crystal, space group, system, method, remark, result
trimanganese silicide, Fm-3m, "Li dopant on a Si site, 1/8 substitution", r2SCAN+rVV10, "doubtful: the cells may be in different spin or electronic states, so their differences needn't come from the stated change", density of states N(E) averaged over approximately E_F ± 0.4 eV 0.650 states/eV per atom; spin polarization near E_F 34.42 %; cell spin magnetic moment 53.56 Bohr magnetons; maximum atom-resolved spin moment 3.197 Bohr magnetons
V3W3Mo2, Immm, "(010) surface plane, 8.7 Å slab", hybrid DFT (HSE06), -, density of states N(E) averaged over approximately E_F ± 0.2 eV 0.529 states/eV per atom
Th2NSbO, -, "(100)-oriented slab, approx. thickness 10 Å, Zr instead of the outermost Th", DFT-PBEsol, -, computed band gap 0.00 eV
MgCdZn3Te5, -, "(010)-oriented slab, ~9 Å thick, indexed on the ordered crystal's axes, outermost Te replaced by Se", DFT (r2SCAN), -, CBM depth below vacuum 3.62 eV